Calculated properties

Crystal  Case  Theory  Remark  Result
amorphous SiO2 of ordinary density, built by bond switching  reaction Si-O + NH3 → Si-NH2 + H-O of one molecule with one Si-O bond, at one 1.64 Å bond picked for a low product, with the attacked Si bonded to 4 O, and the leaving O to 2 Si at an angle of 143° to the bond  r2SCAN on r2SCAN+rVV10 geometries  barely checked against measurements; the glass is a bond-switching model; probably about 0.2 eV too low, to judge by coupled cluster on molecules  TS energy (relative to the isolated molecule and bare glass) 0.91 eV; activation energy relative to the molecule's lowest-energy state next to the bond 1.15 eV
pristine W(110)  reaction Mo(cht)(CO)3 → C10H7MoO3* + H* (by C-H scission; Mo(cht)(CO)3 = tricarbonyl(cycloheptatriene)molybdenum) at a full inhibitor layer of acetylacetone (enol) (bound by Hacac → C5H7O2* + ½ H2; 2.7 per nm²), less one molecule per cell,, 1.48 nm² supercell  rev-vdW-DF2//r2SCAN+rVV10  not checked against measurements  transition-state energy relative to the separated reactants -3.06 eV; E_a from the adsorbed state 0.48 eV; transition-state energy difference between the inhibited and uninhibited surfaces (inhibited − uninhibited, each at its best site) 2.19 eV; reaction energy from the separated reactants to the adsorbed products -3.70 eV
pristine Ru(0001)  reaction [C4H10O3P]H* + RuCp2 → [C4H10O3P]Ru(C5H5)* + CpH (RuCp2 = bis(cyclopentadienyl)ruthenium) at a full inhibitor layer of butylphosphonic acid (bound by BuPO3H2 → PC4H10O3* + ½ H2; 5.7 per nm²), less one molecule per cell,, 1.57 nm² supercell  r2SCAN+rVV10  not checked against measurements; from a constrained structure, not a true saddle; the reference layer relaxed to a lower form  transition-state energy relative to the separated reactants 2.95 eV; E_a from the adsorbed state 3.48 eV
amorphous Si₃N₄ film surface with NH₂ and NH site densities of 4.3 and 4.3 nm⁻², respectively  reaction Ru(tmm)(CO)3 → Ru(tmm)(CO)2* + CO (Ru(tmm)(CO)3 = tricarbonyl(trimethylenemethane)ruthenium) at a full inhibitor layer of butanoic acid (bound by nPrCOOH + NH2* → C4H7O2* + NH3; 4.3 per nm²), 1.16 nm² supercell  rev-vdW-DF2//r2SCAN+rVV10  not checked against measurements; from a constrained structure, not a true saddle; its edge-sharing tetrahedra may be unusually reactive; one patch of a glass that a learned potential made; the slab has a lower form  transition-state energy relative to the separated reactants 3.21 eV; E_a from the adsorbed state 3.72 eV; transition-state energy difference between the inhibited and uninhibited surfaces (inhibited − uninhibited, each at its best site) 2.22 eV
a-Al₂O₃ (7.2 OH/nm²)  reaction OH* + benzotriazole → C6H4N3* + H2O, 1.11 nm² supercell  HSE06-D3(BJ)//r2SCAN+rVV10  r2SCAN+rVV10 missed its lab check on barriers; a higher saddle may lie on the way; one patch of a glass that a learned potential made; other bonds change too; the slab has a lower form  transition-state energy relative to the separated reactants -1.02 eV
a-HfO₂ (6.7 OH/nm²)  reaction O-H* + HfCp2Me2 → O-Hf(C5H5)2Me* + CH4 (HfCp2Me2 = bis(cyclopentadienyl)dimethylhafnium) at a full inhibitor layer of aniline (bound by aniline + OH* → C6H6N* + H2O; 4.2 per nm²), less one molecule per cell,, 1.19 nm² supercell  ωB97M-V//r2SCAN+rVV10  not checked against measurements; one patch of a glass that a learned potential made  transition-state energy relative to the separated reactants 1.26 eV; E_a from the adsorbed state 2.18 eV; transition-state energy difference between the inhibited and uninhibited surfaces (inhibited − uninhibited, each at its best site) 1.59 eV